Calculated properties

CaZn2GaGe (space group Imm2, No. 44) by DFT (r2SCAN) → bare plasma frequency ωpl 4.82 eV, RMS Fermi velocity 9.55 ×10⁵ m/s, ρ·λ 21.6 ×10⁻¹⁶ Ω m², min. plasma freq. 2.91 eV, maximum Drude plasma frequency 5.71 eV, ρλ along the most favorable axis 15.6 ×10⁻¹⁶ Ω m²
Gd2Zn17 (space group R-3m) by DFT (r2SCAN) → bare plasma frequency ωpl 3.95 eV, RMS Fermi velocity 6.69 ×10⁵ m/s, ρ·λ 22.0 ×10⁻¹⁶ Ω m², min. plasma freq. 3.92 eV, maximum Drude plasma frequency 3.99 eV, ρλ along the most favorable axis 21.9 ×10⁻¹⁶ Ω m²
ordered ZnGa1.5Al0.5 (space group Cmmm, No. 65) by DFT (r2SCAN) → bare plasma frequency ωpl 11.14 eV, RMS Fermi velocity 14.6 ×10⁵ m/s, ρ·λ 6.10 ×10⁻¹⁶ Ω m², min. plasma freq. 11.06 eV, maximum Drude plasma frequency 11.21 eV, ρλ along the most favorable axis 5.92 ×10⁻¹⁶ Ω m²
Ti2CoNiPt2Al2 (space group P-4m2, No. 115) by DFT (r2SCAN) → bare plasma frequency ωpl 2.77 eV, RMS Fermi velocity 3.04 ×10⁵ m/s, ρ·λ 20.6 ×10⁻¹⁶ Ω m², min. plasma freq. 2.75 eV, maximum Drude plasma frequency 2.81 eV, ρλ along the most favorable axis 19.3 ×10⁻¹⁶ Ω m²
CuSbTe3 (space group P21/m, No. 11) by r²SCAN+rVV10 → bare plasma frequency ωpl 3.01 eV, RMS Fermi velocity 5.29 ×10⁵ m/s, ρ·λ 30.3 ×10⁻¹⁶ Ω m², min. plasma freq. 1.59 eV, maximum Drude plasma frequency 3.56 eV, ρλ along the most favorable axis 20.4 ×10⁻¹⁶ Ω m²
CaPd4Sn6 (space group I-42m, No. 121) by DFT (r2SCAN) → bare plasma frequency ωpl 3.82 eV, RMS Fermi velocity 4.80 ×10⁵ m/s, ρ·λ 18.1 ×10⁻¹⁶ Ω m², min. plasma freq. 3.11 eV, maximum Drude plasma frequency 4.13 eV, ρλ along the most favorable axis 15.4 ×10⁻¹⁶ Ω m²
Ba2Pd6GeBi (space group C2/m, No. 12) by DFT (r2SCAN) → bare plasma frequency ωpl 2.70 eV, RMS Fermi velocity 4.06 ×10⁵ m/s, ρ·λ 29.7 ×10⁻¹⁶ Ω m², min. plasma freq. 2.02 eV, maximum Drude plasma frequency 3.08 eV, ρλ along the most favorable axis 24.4 ×10⁻¹⁶ Ω m²
NiRh5In6 (space group P2/m) by DFT (r2SCAN) → bare plasma frequency ωpl 5.00 eV, RMS Fermi velocity 6.80 ×10⁵ m/s, ρ·λ 14.8 ×10⁻¹⁶ Ω m², min. plasma freq. 4.26 eV, maximum Drude plasma frequency 6.08 eV, ρλ along the most favorable axis 10.0 ×10⁻¹⁶ Ω m²
Ti2Nb3Sn2 (space group C2/m, No. 12) by DFT (r2SCAN) → bare plasma frequency ωpl 2.56 eV, RMS Fermi velocity 2.44 ×10⁵ m/s, ρ·λ 21.0 ×10⁻¹⁶ Ω m², min. plasma freq. 2.20 eV, maximum Drude plasma frequency 2.94 eV, ρλ along the most favorable axis 16.4 ×10⁻¹⁶ Ω m²
Nb2WS6 (space group C2/m) by r²SCAN+rVV10 → bare plasma frequency ωpl 1.82 eV, RMS Fermi velocity 2.70 ×10⁵ m/s, ρ·λ 44.3 ×10⁻¹⁶ Ω m², min. plasma freq. 1.02 eV, maximum Drude plasma frequency 2.62 eV, ρλ along the most favorable axis 22.8 ×10⁻¹⁶ Ω m²
Sc3Mg2Ga4 (space group C2/m) by DFT (r2SCAN) → bare plasma frequency ωpl 3.51 eV, RMS Fermi velocity 4.26 ×10⁵ m/s, ρ·λ 18.2 ×10⁻¹⁶ Ω m², min. plasma freq. 3.18 eV, maximum Drude plasma frequency 3.99 eV, ρλ along the most favorable axis 14.7 ×10⁻¹⁶ Ω m²
La2Ni2Al (space group Immm, No. 71) by DFT (r2SCAN) → bare plasma frequency ωpl 3.43 eV, RMS Fermi velocity 3.53 ×10⁵ m/s, ρ·λ 15.5 ×10⁻¹⁶ Ω m², min. plasma freq. 3.40 eV, maximum Drude plasma frequency 3.46 eV, ρλ along the most favorable axis 14.2 ×10⁻¹⁶ Ω m²
LaAu2Zn4 (space group Cmmm, No. 65) by DFT (r2SCAN) → bare plasma frequency ωpl 5.87 eV, RMS Fermi velocity 7.97 ×10⁵ m/s, ρ·λ 11.8 ×10⁻¹⁶ Ω m², min. plasma freq. 3.97 eV, maximum Drude plasma frequency 6.67 eV, ρλ along the most favorable axis 8.81 ×10⁻¹⁶ Ω m²
Sc4In3Sn (space group Pmma, No. 51) by DFT (r2SCAN) → bare plasma frequency ωpl 3.05 eV, RMS Fermi velocity 3.52 ×10⁵ m/s, ρ·λ 21.4 ×10⁻¹⁶ Ω m², min. plasma freq. 2.62 eV, maximum Drude plasma frequency 3.43 eV, ρλ along the most favorable axis 18.9 ×10⁻¹⁶ Ω m²
Ce2Ni2Sn (space group Immm, No. 71) by DFT (r2SCAN) → bare plasma frequency ωpl 2.45 eV, RMS Fermi velocity 2.02 ×10⁵ m/s, ρ·λ 20.5 ×10⁻¹⁶ Ω m², min. plasma freq. 2.34 eV, maximum Drude plasma frequency 2.56 eV, ρλ along the most favorable axis 19.0 ×10⁻¹⁶ Ω m²
Ti4GaSbN2 (space group P-6m2) by DFT (r2SCAN) → bare plasma frequency ωpl 4.05 eV, RMS Fermi velocity 3.32 ×10⁵ m/s, ρ·λ 11.2 ×10⁻¹⁶ Ω m², min. plasma freq. 2.05 eV, maximum Drude plasma frequency 4.75 eV, ρλ along the most favorable axis 8.27 ×10⁻¹⁶ Ω m²